Calculated properties

MgO (Fm-3m), Cl on O's site, charge +1, atom: Mg with 5 O at 1.94 to 2.12 Å and 1 Cl at 2.32 Å, 2.3 Å from the defect by HSE06 ΔSCF on r²SCAN geometries (remark: such values missed their lab check, which had only other elements; the frozen core may make Mg's shifts 10 to 20% too large) => Mg 2p core-electron binding energy shift (ΔCEBE) relative to the pristine lattice 0.66 eV